According to DFT-r2SCAN, PuNaKF₆ [#163] has a magnitude of m_s(Pu) with SOC of 3.36 μB and a total m_s (with SOC) of 3.86 μB per formula unit.
According to DFT-HSE06, SrUO₈Te₂ [#12] has a calculated energy gap of 4.14 eV.
At the DFT-r2SCAN level, PdSrAsO₆ [#149] shows an average partial charge on strontium by Bader partitioning of 1.71 e, an average partial charge on palladium by Bader partitioning of 1.61 e, an average partial charge on arsenic by Bader partitioning of 2.86 e and an average partial charge on oxygen by Bader partitioning of -1.03 e.
At the r²SCAN shifted to the HSE06 gap level, MnZn₄S₅ [#8] shows a refractive index at 589 nm in a direction 27° from the a axis of 2.37, a n(589 nm) at 57° from c of 2.38 and a real part of the refractive index for E ∥ b at 589 nm of 2.39.
According to DFT-r2SCAN, CsHgPdF5 [Imma] has an energy separation between the two highest valence bands of 0.62 eV.
At the r²SCAN+rVV10 level, K2TcI2Cl4 [C2/m] shows a K 3p electron count per atom (filled states) of 6.0, a K 3p-band center vs. VBM (occupied states) of -12.38 eV, a Tc 4d electron count per atom (filled states) of 5.3, a Tc 4d-band center vs. VBM (occupied states) of -2.82 eV, an I 5p electron count per atom (filled states) of 5.3 and an I 5p-band center vs. VBM (occupied states) of -1.04 eV.
At the DFT-r2SCAN level, AlNi₂Mg [#225] shows an average partial charge on magnesium by Bader partitioning of 1.59 e, an average partial charge on nickel by Bader partitioning of -1.53 e and an average partial charge on aluminum by Bader partitioning of 1.46 e.
According to DFT-r2SCAN, Zn₃Cs₄F₁₀ [#64] has a formation enthalpy of -2.82 eV atom⁻¹.